formula; system; method; remark; result
clean Cu(111); C atom (bonded to 3 H and Si) of intact adsorbed SiMe(OMe)3, areal coverage of 1.14 per square nanometer; RPBE ΔSCF on r²SCAN+rVV10 geometries; "not checked against measurements; the hole is probably overscreened in this small cell"; core-level C 1s binding-energy shift (relative to C bonded to 3 H and Si in gaseous SiMe(OMe)3, after adding the adsorbate-free surface's work function) -0.17 eV
Mg-doped 4H-SiC (P6₃mc, 3.0×10²¹ cm⁻³, 6.25% of C sites substituted); periodic array of neutral dopants, site beside 4 Si (quasi-cubic), at the undoped r2SCAN lattice, site symmetry 1, no spin-orbit coupling; TASK on r²SCAN geometries; "not checked against measurements; the structure may be peculiar to so small a cell; another form is close in energy, and other methods may prefer it"; "band velocity relative to the undoped band's (corrected for the array's band folding, valence band, at the level that one hole per dopant would reach) 0.75; spectral weight kept by the unfolded band (valence band, at the level that one hole per dopant would reach) 61 %; share of the band on Mg (valence band, at the level that one hole per dopant would reach) 0.1 %; share of the band on the replaced atom before doping (valence band, at the level that one hole per dopant would reach) 4.4 %"